First-principles data

## SiC (P6_3mc), Si_C at the C core of the Frank partial bounding an intrinsic stacking fault, 4H, 1/4[0001] Burgers vector, ⟨11-20⟩ line, (0001) fault, lowest core configuration found, one defect per 12.3 Å of dislocation line
r²SCAN results
dNN(Si) at the dislocation core, q = 0: 1.86 Å
net atomic charge of Si at the dislocation core from Löwdin population analysis, charge state 0: 0.55 e
core-centre distance of the minimum-energy site, charge 0: 0.3 Å
excess Voronoi volume, in the undecorated dislocation core, of the lowest-energy site for defect charge 0: -14.0 %

## C (Fd-3m), Si on C's site at the 30° Shockley partial, Burgers vector 1/6⟨112⟩, line along ⟨110⟩, glide plane (111), core structure: glide set, with its core atoms paired along the line, one defect per 10.1 Å of line
r²SCAN results
dNN(Si), bulk, q = 0: 1.72 Å
Löwdin charge of Si in the bulk, charge state 0: 1.27 e
V_rel in bulk (charge state 0): 9.0 Å³